DFT results

The (001) surface plane of Ba2CdGe2O7 (space group P-421m) (atoms: as cut) was studied in r2SCAN+rVV10, where its semi-local DFT ionization potential (IP) equals 1.92 eV and its electron affinity (semilocal DFT) equals -1.54 eV.
Within r²SCAN, the (001) surface of LuTiO3Br (space group C2/m) (atoms: as cut, against: SiC) is found to have a semi-local DFT ionization potential (IP) of 7.08 eV and an electron affinity (semilocal DFT) of 3.93 eV.
The (0001) surface plane of rubidium aluminium molybdate (space group P-3m1) (against: CdTe) was studied in r2SCAN+rVV10, where its semi-local DFT ionization potential (IP) equals 6.43 eV and its electron affinity (semilocal DFT) equals 2.09 eV.
The (130) surface of Mg2ZnO3 (space group Immm) was studied in r2SCAN+rVV10, where its semi-local DFT ionization potential (IP) equals 5.10 eV and its electron affinity (semilocal DFT) equals 1.46 eV.